A Zn atom (bonded to 4 O; 3.08 Å from the defect) at interstitial H (charge -1; as H on metal; nearest metals Zn at 1.7 Å, Zn at 1.7 Å, Zn at 3.1 Å, Zn at 3.1 Å and Zn at 3.3 Å) in amorphous indium gallium zinc oxide with an atomic ratio of In:Ga:Zn = 1:3:6 was studied in DFT (r2SCAN) (remark: such values missed their lab check; a learned potential made the glass; usually not the lowest form at this charge), where its ⁶⁷Zn NQCC (C_Q) equals -28.5 MHz and its EFG tensor asymmetry equals 0.83.
Within HSE06 ΔSCF on r²SCAN geometries, an O atom (neighbours Ga at 1.86 Å (which has 4 O), In at 2.09 Å (5 O), In at 2.12 Å (6 O)) in In-Ga-O in the amorphous phase (In:Ga at. ratio 1:1) (sample 8, generated by quenching, no defect introduced) (remark: not checked against measurements; a learned potential made the glass) is found to have an O 1s BE shift vs. mean O BE of the defect-free film of 0.03 eV.
Within DFT (r2SCAN), an O atom (bonded to 2 In, 1 Ga and 1 Zn; 3.33 Å from the defect) at an O vacancy with one H 3.4 Å away (charge -1; as H on metal; the missing O was bonded to 3 In and 1 Zn; the metals nearest to the vacant site are Ga at 1.6 Å, In at 1.7 Å, In at 2.4 Å, Zn at 3.0 Å and In at 3.6 Å) in amorphous indium gallium zinc oxide with an atomic ratio of In:Ga:Zn = 2:1:1 (remark: not checked against measurements; a learned potential made the glass; metals trap two of the electrons, and in HSE06 such forms are almost never as stable as charge +1; without the cell's charged background, about 0.2 eV higher per unit of positive charge; with the core hole its sign may differ) is found to have an initial-state contribution to the O 1s binding energy shift from the average over O atoms in the defect-free film of 0.83 eV and an initial-state O 1s core-level shift (CLS) from the same atom's binding energy in the pristine structure of 0.24 eV.
Within DFT (r2SCAN), an O vacancy near the interface of SiO2 on Si3N4 (model 2) (site in the amorphous SiO2 film, 2.2 Å off interface 1, CN = 2 (Si)) (remark: one site in one model; the same calculation in HSE06 missed its lab check) is found to have a defect level (0/-1) above E_V of a-Si3N4 of 3.45 eV.
Within HISS, interstitial O near the a-HfO2/a-InGaZnO4 interface (0.8 Å inside amorphous HfO2 from interface 2, 1×Hf + 1×In + 1×O bonding in charge state 0, 3×Hf + 1×In in charge state -2) (remark: one site in one model; not converged with the cell's size; the same calculation in HSE06 missed its lab check) is found to have a defect effective U parameter centered on charge state -1 of -0.60 eV.
Au_Zr in monoclinic zirconium dioxide in P2_1/c (total magnetic moment 0 μB for q = +1 and 1 μB for q = 0) was studied in DD-r²SCAN (remark: one charge is never the lowest (negative U); the carrier changes its orbital on the way; one vibration describes it poorly; the host also self-traps holes; such barriers missed their lab check, and real ones can be far lower), where its classical barrier for hole capture at charge state 0 (configuration-coordinate diagram) equals 0.30 eV.
An O atom (bonded to 1 In and 2 Ga; 3.43 Å from the defect) at interstitial H (charge -1; as a hydroxyl; nearest metals Ga at 2.5 Å, Ga at 2.6 Å, In at 2.8 Å, Ga at 2.8 Å and Ga at 3.6 Å) in amorphous In-Ga-Zn oxide (In:Ga:Zn = 1:4:1) was studied in LAK on r²SCAN geometries (remark: such values missed their lab check; a learned potential made the glass; metals trap two of the electrons, and in HSE06 such forms are almost never as stable as charge +1), where its oxygen-17 quadrupolar coupling C_Q equals 5.05 MHz.
Within PBEsol on r²SCAN geometries, Sc_Pt in cubic platinum dialuminide in Fm-3m (remark: not checked against measurements) is found to have a Sc impurity formation energy, referenced to bulk Sc and bulk Pt of 4.00 eV.
the reaction CO* → C* + O* on Si/Ti-terminated C54-TiSi2(131) (axes a < b < c) was studied in r²SCAN+rVV10//rev-vdW-DF2 (remark: the same calculation in rev-vdW-DF2 missed its lab check), where its intrinsic activation energy of the surface step, from the adsorbed reactant equals 1.07 eV and its apparent activation energy relative to the gas-phase reactant equals -0.86 eV.
Within PBE0-D3(BJ)//ωB97X-D3(BJ), the gas-phase conversion of SiF2(OH)2 to SiF(OH)3 via protonolysis by H2O with release of HF (remark: the same calculation in ωB97M-V missed its lab check on activation energies) is found to have an enthalpic barrier at 298 K from infinitely separated reactants along the singlet reaction path of 80.0 kJ mol⁻¹.
Within PBEsol on HSE06 geometries, Sc on Hf's site in HfO2 in Pca21 (charge +1, spin 1, about C1 symmetry) (remark: a lower, rearranged state exists; the electron may be partly the host's own) is found to have a total spin population on the Hf atoms of -0.06 electrons, a total spin population on the O atoms of 2.07 electrons and a total spin population on the Sc atoms of -0.02 electrons.
Within DD-PBE0 on HSE06 geometries, P_Si–Mg_Si in β-silicon nitride (charge 0, spin 1/2, about C1 symmetry, nucleus: Mg with 4 N at 1.92 to 2.00 Å, part of the defect, 2.0 Å from the atom with the most spin) (remark: the isotropic part lacks core polarization) is found to have an isotropic hyperfine constant a(²⁵Mg) of 2.88 MHz and an axial component b of the ²⁵Mg hyperfine tensor (A_∥ = A_iso + 2b) of -0.18 MHz.
a single Nb adatom on Rh(111) was studied in DFT-PBEsol (remark: the same calculation in r2SCAN+rVV10 missed its lab check on barriers), where its lowest-barrier direction's hop activation energy equals 0.392 eV.
Within hybrid DFT (HSE06), a Si dangling bond (backed by three C) with added NH2 near the interface of nitrided SiO2 on the polar faces of 4H-SiC (nitrided SiO2/4H-SiC interface 1 (Si face, (0001)), 0.7 Å into the 4H-SiC) (remark: one site in one model; a metastable level; a lower structure may be missing; the passivant also bonds to other atoms; its rebonding leaves an atom further out short of a bond; its depth differs with its charge; this method missed its lab check) is found to have a +2/+1 CTL referenced to the 4H-SiC VBM of 1.64 eV.
B3-type AlN with cation-site occupancies of 8.33% Sr and 8.33% Hf (unstressed, disorder represented by a single Al40Sr4Hf4N48 quasirandom cell) was studied in r²SCAN+rVV10, where its effective coordination of N atoms equals 3.7 and its mean bond length at N sites equals 1.918 Å.
Within PBEsol on HSE06 geometries, Rh_i in wurtzite gallium nitride (charge 0, spin 1/2, about C1 symmetry, nucleus: Ga with 4 N at 1.89 to 2.12 Å and 1 Rh at 2.30 Å, 2.3 Å from the atom with the most spin) (remark: the isotropic part lacks core polarization) is found to have an isotropic hyperfine parameter a(⁶⁹Ga) of -42.2 MHz and a dipolar hyperfine coupling T(⁶⁹Ga) (A∥ = A_iso + 2T) of 4.06 MHz.